Computed values

amorphous SiO$_{2}$ slab carrying 4.1 F atoms per nm² of surface, etch step (*O)2SiF2 + H2O(g) → (*O)SiF2(OH) + *OH (H2O breaking the Si-O back bond), at the Si that starts bonded to F at 1.56, F at 1.58, O at 1.60 and O at 1.61 Å, whose 1.61 Å bond breaks, 1.45 nm² cell
functional: rev-vdW-DF2//r²SCAN+rVV10
remark: not checked against measurements; one patch of a glass that a learned potential made; one site of one small amorphous model; the surface is metastable, as it has a lower form
energy change on adsorption of the intact reactant (negative if bound): -0.31 eV
reaction energy ΔE$_{r}$ (product relative to isolated reactants): -0.04 eV
reaction energy from separated reactants to product at the most favorable site found: -0.30 eV

(100) silicon with a 2×1 dimer reconstruction and every dimer atom singly H-terminated, etch step (*Si)2(*SiH)SiBr + HF(g) → (*Si)2SiBrF + *SiH2 (HF breaking the Si-Si dimer bond), 1.18 nm² cell
functional: RPBE//r²SCAN+rVV10
remark: not checked against measurements
energy change on adsorption of the intact reactant (negative if bound): -0.01 eV
reaction energy ΔE$_{r}$ (product relative to isolated reactants): -0.54 eV